Simulation summary

W3MoS2Te6 (Pmm2), Sb substituting for W (site 3 of 3), 1 in 6 by DFT-r2SCAN (remark: doubtful: it includes the strain energy of another functional's geometry) → substitution energy E$_{sub}$ 2.8 eV
Mg2Cd2HgSeTe4 (Cm) by DFT-PBEsol → E$_f$ -0.5 eV per atom
Sb$_2$SeTe$_2$, two-dimensional crystal by LAK → E$_{vac}$ − E$_{CBM}$ 4.4 eV
Na2BeGeSe4 (I-4) by DFT-HSE06 → calculated largest energy gap near the Fermi level 2.950 eV, calculated HOMO-LUMO gap 2.950 eV
MnFe$_2$Pd$_3$Ni$_3$ (No. 155) by DFT-HSE06 → calculated energy band gap 0.0 eV
Cd3Zn2S3Te2 (I-4m2), (100) surface, 4.2 Å film by DFT-r2SCAN → ionisation energy 5.3 eV
TiTa2NbC4 (P4mm), (110) surface, 11.0 Å film by r2SCAN+SOC → electron work function 3.6 eV
ScZrRuGa (P4mm), neutral O interstitial, 32-atom cell, from the pure elements by DFT-r2SCAN → energy of formation -3.4 eV